Computed values

Task: estimate the DD-RSH-CAM result for In substituting for Mo (site 1 of 2) in beta′-MoO3 (space group P21/c) (1 in 8).
Answer: theoretical gap between the highest occupied and lowest unoccupied levels 1.673 eV and largest single-site spin moment (m_max) 0.808 μ_B